DFT results

Zn incorporated on the Si sublattice in 3C-SiC (F-43m, #216) (charge -2, defect conc. 1E20 cm-3, w/o free-carrier scattering) was studied in PBEsol (partly with r2SCAN force constants) + T-matrix and Boltzmann transport (remark: the same calculation in r2SCAN missed its lab check on dopants that give free carriers; the defect's scattering is probably a little low; may not be converged in the phonon mesh), where its drop in κ_lat at T = 300 K equals 54 % and its additional thermal resistivity at 300 K equals 2.4 m K/kW.